At the PBEsol ΔSCF on r2SCAN geometries level, an Al atom (bonded to 1 F at 1.71 Å and 3 O at 1.75 to 1.79 Å; bonded to the added F; 3.5 Å into the amorphous Al2O3 from the electrode's outer plane) at interstitial F (2.0 Å into the amorphous Al2O3 from the electrode's outer plane) in a stack of amorphous Al2O3 between TaN(001) electrodes with 4.8 more O per nm² (remark: atoms' shifts narrowly missed their lab check; one small model of the interface; the stack has a lower, rebuilt form; the frozen core made Al's shifts 12% off in test molecules) shows an EB(Al 2p, with defect) − EB(Al 2p, same atom without defect) of 0.49 eV, an initial-state contribution to the Al 2p core-level shift relative to the same atom without the defect of 0.24 eV and a final-state (screening) contribution to the Al 2p binding energy shift relative to the same atom in the defect-free structure of 0.25 eV.

At the PBE0-D3(BJ)/SMD//B3LYP-D4 level, HF/H3O⁺ etching of the Si–O bond of SiF2–O in the cyclic cluster SiF2O(SiH2O) modelling strained SiO2, in aqueous solution (extra explicit H2O: 3, etchant: 1 mol/L, preassociated, mechanism: associative) (remark: this method missed its lab check) shows a ΔG(separated reactants → reactant complex) at 25 °C of 30.1 kJ/mol, a ΔG of the adduct intermediate with respect to the separate reactants at 25 °C of -34.9 kJ/mol and a G_rel of the product complex (25 °C, reference: infinitely separated reactants) of -94.4 kJ/mol.

At the HSE06 level, a complex of an oxygen monovacancy and silicon-site magnesium in alpha-quartz silicon(IV) oxide (total spin moment of 0 μB in the 0 charge state and 1 μB in the -1 charge state, with a metastable structure in the 0 charge state) (remark: it has rearranged away from the named sites) shows an offset ΔQ of the potential energy curve minima for charge states 0 and -1 of 5.67 amu^½ Å and a largest single-atom relaxation between charge states 0 and -1 of 0.83 angstrom.

At the r2SCAN on r2SCAN+rVV10 geometries level, a surface Pt atom (bonded to 9 Pt, and to N of the adsorbate; level with the adsorbate-free surface's top heavy atom; one of 3 alike) beside the adsorbed product of the step N2H4 → NHNH2* + H* (N2H4 dissociates at a bond to H) on clean Pt(111) (adsorbed at a surface density of 0.94 × 10¹⁴ per cm²) (remark: the program warned about the relaxation's electronic state; the product may have lower forms) shows a ground-state Bader charge of Pt of 0.11 e and a net Bader charge of the core-ionized platinum atom, core-hole charge included of 0.13 e.